Calculated properties

AlKO8Se2 (C2/m)
functional: SevenNet-0 (machine-learned potential)
formation energy: -1.39 eV per atom

PdPt2S4SeTe (P1)
functional: optB88-vdW
formation energy: -0.42 eV per atom

CHf2NTi (R3m)
functional: PET-MAD-S 1.6 (machine-learned potential)
formation energy: -1.28 eV per atom

Ga2MgSe4 (P-42m)
functional: PBEsol
formation energy: -0.74 eV per atom